HSE06 on a learned potential's paths predicts that Ca vacancy migration in tetragonal Ca$_{3}$Ga$_{2}$O$_{6}$ (space group I4/mmm) (ion charge: 2, path: the easiest) has an activation energy for migration of 0.46 eV.

PBE0 gives Nb on Hf's site next to Sn on Hf's site in monoclinic HfO2 (space group P21/c) a pair binding energy (Nb$_{Hf}^{+}$ + Sn$_{Hf}^{0}$ ⇌ (Nb$_{Hf}$-Sn$_{Hf}$)$^{+}$, isolated defects minus complex) of 0.11 eV, a pair binding energy (Nb$_{Hf}^{0}$ + Sn$_{Hf}^{0}$ ⇌ (Nb$_{Hf}$-Sn$_{Hf}$)$^{0}$, isolated defects minus complex) of 0.08 eV, a pair binding energy (Nb$_{Hf}^{0}$ + Sn$_{Hf}^{2-}$ ⇌ (Nb$_{Hf}$-Sn$_{Hf}$)$^{2-}$, isolated defects minus complex) of 0.18 eV and a pair binding energy (Nb$_{Hf}^{-}$ + Sn$_{Hf}^{2-}$ ⇌ (Nb$_{Hf}$-Sn$_{Hf}$)$^{3-}$, isolated defects minus complex) of -0.27 eV.

HSE06 predicts that the (01$\bar{1}$2) surface of rhombohedral Ca$_{4}$NiO$_{6}$ (space group R$\bar{3}$c) (top layer a half layer of Ca, then O, from the bulk band edges) has an E$_{vac}$ − E$_{CBM}$ of 0.48 eV.

r²SCAN+U gives rhombohedral La$_{3}$MoO$_{6}$ (space group R$\bar{3}$) a V/N of 16.5 Å^3/atom.

HSE06 predicts that the (010) surface of triclinic CsKMo$_{3}$O$_{10}$ (space group P$\bar{1}$) (top layer K, then O, from the bulk band edges) has an ionization potential (IP) of 7.20 eV.

r2SCAN predicts that the (010) surface of monoclinic Mn$_{2}$Al$_{9}$ (space group P2$_{1}$/c) (top layer Al, then MnAl) has a work function Φ of 4.18 eV.

DD-RSH-CAM predicts that the v$_{O}$ defect in triclinic Hg$_{2}$P$_{2}$O$_{7}$·2H$_{2}$O (space group P$\bar{1}$) (2i position, fractional coordinates 0.12, 0.17, 0.56) (remark: further charges may be stable) has a transition level (2+/0) above E$_{v}$ of 4.18 eV and a transition level (2+/0) below E$_{c}$ of 1.70 eV.

HSE06 predicts that interstitial P in GaAlP2 (space group I-42d) (remark: further charges may be stable) has a transition level (3+/+) above E$_{v}$ of 0.21 eV, a transition level (3+/+) below E$_{c}$ of 2.07 eV, a donor level (+/0) above E$_{v}$ of 0.84 eV, a donor level (+/0) below E$_{c}$ of 1.44 eV, an acceptor level (0/−) above E$_{v}$ of 1.37 eV and an acceptor level (0/−) below E$_{c}$ of 0.92 eV.